Simulation summary

formula; space group; case; measured; method; remark; result
ScFe6Ga6; C2/m; -; -; PBEsol+DMFT; -; "long-time d-shell moment in the paramagnet (maximum over sites) 1.511 μ_B; largest unscreened (instantaneous) d-shell local moment 2.189 μ_B"
TlSe-type In0.5Ga0.5Se; -; (100)-oriented surface, 8.1 Å thick film; -; TM; -; computed Eg 0.00 eV
Hf2V3Rh; R-3m; neutral Hf-on-V antisite, 24-atom cell, from the pure elements; -; rev-vdW-DF2; doubtful: it includes the strain energy of another functional's geometry; E_f 0.71 eV
TaO2; P21/c; (001) surface, 5.1 Å film; -; r2SCAN; -; electron affinity (EA) 3.79 eV
MgLaZnIn2; I-4m2; (100)-oriented surface, 4.5 Å thick film; -; r2SCAN+rVV10; -; computed Eg 0.00 eV
MgPt2Zn2Ga2; R-3m; -; -; SevenNet-0 (machine-learned potential); -; "modulus of rigidity (Hill average) 8.62 GPa; polycrystalline Young's modulus (Hill) 25.04 GPa; C11 145.1 GPa; C12 121.8 GPa; C13 58.07 GPa; C33 89.30 GPa"
GeBi2Te4; R-3m; indium substitutional on bismuth, substituted fraction x = 1/8; undoped GeBi2Te4 (trigonal, R-3m): band gap 0.19 eV; HSE06; -; "computed widest band gap in the vicinity of the Fermi level 0.888 eV; computed energy separation between the highest filled and lowest empty states 0.888 eV"
In2GaAs3; I-4m2; cadmium substitutional on indium, 25% Cd doping; -; r2SCAN; -; "lattice constant a 4.163 Å; c-axis lattice parameter 18.26 Å; average distance from the dopant site to its 4 nearest neighbors 2.624 Å; per-atom volume change ΔV/V0 -0.563 %"
LuVO4; C2/c; Y substituting for V, 1 in 4; -; PBEsol; -; "net spin magnetic moment per cell 2 μ_B; maximum site-projected spin moment 0.442 μ_B"
ScHf2Zr4; R-3m; -; -; r2SCAN-L; doubtful: it includes the strain energy of another functional's geometry; formation energy from the elements 0.01 eV per atom
MgIrO4; P21/c; (001) surface, 5.0 Å film; -; LDA; -; mean density of states in a window of roughly ±0.2 eV centred on EF 0.893 states/eV per atom
SrY2Ni4Ga2; C2/m; neutral Ni vacancy (8-fold site), 27-atom cell; -; r2SCAN; -; "average outward breathing displacement of the defect's nearest neighbours -0.013 Å; maximum change in position of a host atom 0.204 Å"
Sr2ZnPAs; -; slab model of the (100) surface, ≈14-Å-thick layer with the outermost P substituted by Sb, indices in the ordered crystal's lattice basis; -; PBEsol; -; mean density of states in a window of roughly ±0.2 eV centred on EF 0.279 states/eV per atom
TiNbZn2; P4/mmm; neutral interstitial carbon, supercell size: 32 atoms, reference: pure elements; -; HSE06; doubtful: it includes the strain energy of another functional's geometry; E_f -0.29 eV
Ba2AgO4; I4/mmm; (100) surface, 10.3 Å film; -; MS-PBEl; -; workfunction 4.01 eV
LaZnC; C2/m; gold substitutional on zinc, substituted fraction x = 1/8; -; r2SCAN; -; ΔE_sub -0.84 eV